Simulation summary

Q: What does vdW-DF3-opt2 give for NbTiSe3 [P6_322]?
A: The average volume per atom is 19.8 A^3/atom.